## InNaK₂As₂ (Ibam, No. 72), in the unit cell of K₂NaGaAs₂
PET-MAD-S 1.6+D3(BJ) (machine-learned potential) results
lowest optical phonon frequency at Γ (imaginary shown as negative): 76.62 cm-1

## Sc₂Se₂Te, two-dimensional (2D) nanosheet, +2.4% in-plane biaxial strain
PBE+SOC results
lowest optical phonon frequency at Γ (imaginary shown as negative): 54.14 cm-1

## TiZn₂GeO₆ (R3, No. 146)
rigid-ion Morse (force field) results
lowest optical phonon frequency at Γ (imaginary shown as negative): 146.2 cm-1

## 2H-GaP
r2SCAN results
lowest optical phonon frequency at Γ (imaginary shown as negative): 80.29 cm-1

## Zr₂SnBaO₆ (Pmm2, No. 25)
MACE-MPA-0 (machine-learned potential) results
lowest optical phonon frequency at Γ (imaginary shown as negative): 24.86 cm-1

## InAlO3 (R3c), +1.5% biaxial strain in the (0001) plane
PBEsol results
lowest optical phonon frequency at Γ (imaginary shown as negative): 139.8 cm-1

## B1 LaAs, ε_biax = -2.4% in the (001) plane
CHGNet 0.3.0 (machine-learned potential) results
lowest optical phonon frequency at Γ (imaginary shown as negative): 67.72 cm-1

## LiBr (P6₃mc, No. 186), in the unit cell of LiCl
PBE results
lowest optical phonon frequency at Γ (imaginary shown as negative): 37.06 cm-1

## cubic perovskite MoBaO₃ (Pm3̄m, No. 221), at 5 GPa
r2SCAN results
lowest optical phonon frequency at Γ (imaginary shown as negative): 152.3 cm-1

## MoB₂ (P6₃/mmc, No. 194)
PET-OMat-S (machine-learned potential) results
lowest optical phonon frequency at Γ (imaginary shown as negative): 116.8 cm-1

## wurtzite GaN (P6₃mc, No. 186), ε_biax = +3% in the (112̄0) plane
PBE results
lowest optical phonon frequency at Γ (imaginary shown as negative): 134.5 cm-1

## Li3VO4 (Pmn21), +1.5% biaxial strain in the (001) plane
PBEsol results
lowest optical phonon frequency at Γ (imaginary shown as negative): 140.8 cm-1
mean electronic dielectric constant ε∞: 3.237
long-wavelength refractive index n∞ averaged over polarisation directions: 1.799

## AlCu₂Pt (R3m, No. 160)
EAM (force field) results
lowest optical phonon frequency at Γ (imaginary shown as negative): 52.34 cm-1

## α-cristobalite GeO₂ (P4₁2₁2, No. 92)
LDA results
lowest optical phonon frequency at Γ (imaginary shown as negative): 84.36 cm-1

## Ag₃Zn (Cmmm, No. 65), in the unit cell of AuAg₃
PBE results
lowest optical phonon frequency at Γ (imaginary shown as negative): 32.68 cm-1

## w-BN (P63mc), -1.5% biaxial strain in the (0001) plane
PBEsol results
lowest optical phonon frequency at Γ (imaginary shown as negative): 470.7 cm-1